r2SCAN meta-GGA gives C at the fcc Cu Σ5 (310)[001] symmetric tilt GB (1 solute atom per 0.81 nm²) (remark: not checked against measurements) a free-surface segregation energy from an interstitial site in bulk Cu (negative if bound) (solute at its most stable site on either fracture surface) of -0.95 eV.